Within DFT-r2SCAN, interstitial O near the interfaces of the HfO2/SiO2 stack on Si(001) (1.9 Å into the amorphous HfO2 from interface 2, the first interface of SiO2 with HfO2, bonded to 2 Hf + 1 O at charge 0, bonded to 3 Hf at charge -2) (remark: one site in one model; one charge is only metastable; the same calculation in HSE06 missed its lab check) is found to have a 0/-2 trap level above the silicon valence band edge of -1.75 eV.

Within DFT-r2SCAN, B at the Si site with added H near the SiO2/Si(001) interface, interface structure 3 (located in Si, interface 1 at a distance of 7.7 Å) (remark: one site in one model; one charge is only metastable; the same calculation in HSE06 missed its lab check) is found to have a 0/-1 trap level above the silicon valence band edge of 0.96 eV.